| Compound | Symmetry | Case | Theory | out-of-plane strain ε_⊥ for the (001) orientation [%] |
|---|---|---|---|---|
| Hf2ZrTiO8 | P-42m, no. 111 | biaxially strained by -1.2% in the (001) plane | r²SCAN | 0.988 |
| Fe8Co7Ni | P4/mmm, no. 123 | biaxially strained by -2% in the (001) plane | PBE | 2.972 |
| Pb2HfTiO6 | I4/m, no. 87 | biaxially strained by -0.75% in the (001) plane | PBE | 0.611 |
| GeHf5N8 | I-4, no. 82 | biaxially strained by -1% in the (001) plane | PBE | 0.417 |
| Cu2MnGaTe4 | I-4 | +1.6% biaxial strain in the (001) plane | PBEsol | -2.309 |
| defect chalcopyrite mercury thiogallate | - | biaxially strained by +1% in the (001) plane | PBEsol | -1.143 |
| high-temperature tetragonal niobium oxide phosphate | - | biaxially strained by -3% in the (001) plane | PBE | 5.194 |
| GeTiO4 | P-421m | +1.6% biaxial strain in the (001) plane | PBE | -1.005 |
| MnFe2Ga | I4/mmm, no. 139 | biaxially strained by +0.75% in the (001) plane | PBEsol | -0.737 |
| CuAu-ordered Ga2SbAs | P-4m2 | +1% biaxial strain in the (001) plane | PBE | -0.885 |
| Pt5Rh3 | I4/mmm, no. 139 | biaxially strained by -0.5% in the (001) plane | PBEsol | 0.581 |
| α-lead monoxide | P4/nmm, no. 129 | biaxially strained by -1% in the (001) plane | PBE+D3(BJ) | 1.262 |
| MgCr2O4 (magnesium chromite) | I4_1/amd, no. 141 | biaxially strained by +3% in the (001) plane | r²SCAN | -4.254 |
| Cu2InGaSe4 | I-4 | -1% biaxial strain in the (001) plane | PBE | 1.266 |
| Cu4CdZnSn2S8 | P-42m | +1% biaxial strain in the (001) plane | PBEsol | -1.323 |
| beta-manganese dioxide | P4_2/mnm, no. 136 | biaxially strained by -2.4% in the (001) plane | PBEsol | 1.842 |
| FeNi2 | I4/mmm | +2.4% biaxial strain in the (001) plane | PBEsol | -2.653 |
| Sc2TaVO8 | I-4 | -1% biaxial strain in the (001) plane | r²SCAN | 0.778 |
| BiVO4 (BVO) | P4/nbm, no. 125 | biaxially strained by +1% in the (001) plane | PBEsol | -0.985 |
| layered perovskite rubidium tetrafluoromanganate(II) | - | biaxially strained by +0.75% in the (001) plane | PBEsol | -0.575 |
| rutile magnesium fluoride | P4_2/mnm, no. 136 | biaxially strained by -0.8% in the (001) plane | PBE | 0.501 |
| Pt3Cu2Hg3 | P4mm, no. 99 | biaxially strained by -1% in the (001) plane | PBEsol | 1.598 |
| Zn5S4Se | I-4m2, no. 119 | biaxially strained by +2.4% in the (001) plane | r²SCAN | -2.853 |
| SrAg2Si2 | I4/mmm, no. 139 | biaxially strained by +2% in the (001) plane | PBEsol | -1.743 |